Calculated properties

HSE06 predicts that Ti on Si's site near the interface of SiO2 on the polar faces of 4H-SiC (1.3 Å into the amorphous SiO2 from interface 2, the C face, (000-1), of 4H-SiC against SiO2, at a site bonded to 1 C + 3 O) (remark: one site in one model; shallow levels aren't counted) has a q (stable for all EF in the 4H-SiC gap) of 0.00 e.